With r²SCAN with HSE06's shift, we obtain for a-As7Ge22Te71 (remark: a learned potential made the glass) a refractive index at 1550 nm of 4.297.
Calculations on a-Ge5Se74Te21 with r²SCAN with HSE06's shift (remark: a learned potential made the glass) yield a refractive index at 1550 nm of 3.111.
With r²SCAN with HSE06's shift, we obtain for a-As8S5Se87 (remark: a learned potential made the glass) a refractive index at 1550 nm of 2.602.
Calculations on a-Ag5Ge21Se37Si37 with r²SCAN with HSE06's shift (remark: a learned potential made the glass) yield a refractive index at 1550 nm of 3.531.
With r²SCAN with HSE06's shift, we obtain for a-Sb5Se15Te80 (remark: a learned potential made the glass) a refractive index at 1550 nm of 4.757.
With r²SCAN with HSE06's shift, we obtain for amorphous Ge45Sb8Se28S19 (remark: a learned potential made the glass) a refractive index at 1550 nm of 3.666.
With r²SCAN with HSE06's shift, we obtain for a-As33Sb12Te55 (remark: a learned potential made the glass) a refractive index at 1550 nm of 4.612.
With r²SCAN with HSE06's shift, we obtain for a-Ag5Ge47Te48 (remark: a learned potential made the glass) a refractive index at 1550 nm of 4.598.
Calculations on a-Ga28Ge14Te58 with r²SCAN with HSE06's shift (remark: a learned potential made the glass) yield a refractive index at 1550 nm of 3.580.
With r²SCAN with HSE06's shift, we obtain for a-S51Se34Si15 (remark: a learned potential made the glass) a refractive index at 1550 nm of 2.094.
Calculations on a-Ge7S20Se73 with r²SCAN with HSE06's shift (remark: a learned potential made the glass) yield a refractive index at 1550 nm of 2.511.
Calculations on a-Ge34S43Se23 with r²SCAN with HSE06's shift (remark: a learned potential made the glass) yield a refractive index at 1550 nm of 2.197.
With r²SCAN with HSE06's shift, we obtain for amorphous Si48As20Se32 (remark: a learned potential made the glass) a refractive index at 1550 nm of 2.768.
Calculations on amorphous Sb24Ge10Se66 with r²SCAN with HSE06's shift (remark: a learned potential made the glass) yield a refractive index at 1550 nm of 2.977.
Calculations on a-Sb56Se44 with r²SCAN with HSE06's shift (remark: a learned potential made the glass) yield a refractive index at 1550 nm of 4.192.
Calculations on a-Ge34Se13Te53 with r²SCAN with HSE06's shift (remark: a learned potential made the glass) yield a refractive index at 1550 nm of 4.226.